Computed values

MACE-MPA-0 (machine-learned potential) gives the point defect Li_{Na} in NaCaHSiO4 (space group P21, monoclinic) (1 in 4) a substitution energy of -0.19 eV.
LDA gives the (110) surface of HfTiSi2 (space group Pmc21) (9.0 Å film) a density of states within about 0.2 eV of the Fermi level of 0.754 states/eV per atom.
LDA gives the point defect In_{Si} in LiRh2Si2 (space group P4/mbm, tetragonal) (1 in 12) (remark: doubtful: it includes the strain energy of another functional's geometry) a substitution energy of 1.16 eV.
PET-OMAD-S (machine-learned potential) predicts that the point defect V_{Si} (q = 0) (next to 1 Ge and 3 Sn) in SnGe5Si2 (space group P3m1, trigonal) (32-atom cell, from the pure elements) has a formation energy of 1.03 eV.
PBE+D3(BJ) predicts that a sheet of CdZnCl4 (space group C2/m) (1 layer) has a calculated smallest direct gap of 4.099 eV.
rev-vdW-DF2 predicts that Ti2CuAl(110) (space group Pmmm, orthorhombic) (9.2 Å film) has a surface energy of 1.93 J/m2.
LDA predicts that In4Ga3P6As (space group Cm, monoclinic) has a formation energy of -0.26 eV/atom.
PW91 gives a (010) film of HfSnO4 (about 7 Å thick ({100} on the underlying tetragonal axes), with Se for the outermost O) an electron affinity of 5.22 eV.
GGA-PBEsol gives TiMoCo(010) (space group Ima2, orthorhombic) (8.8 Å film) a density of states within about 0.2 eV of the Fermi level of 1.214 states/eV per atom.
GGA-PBEsol gives RhPt (space group R-3m, rhombohedral) a lattice constant a of 2.725 Å and a lattice constant c of 13.31 Å.
optB86b-vdW gives a 2D form of hafnium trisulfide (space group P21/m, monoclinic) (2 layers) an electron affinity of 5.00 eV.
r²SCAN gives a neutral C interstitial in Ag (space group Fm-3m) (27-atom cell) (remark: doubtful) a density of states within about 0.4 eV of the Fermi level of 0.278 states/eV per atom.